Computed values

- RaPuS3 (Pnma): r²SCAN+rVV10 nearest neighbours (Pu–S) 2.65 Å, nearest neighbours (Ra–S) 3.25 Å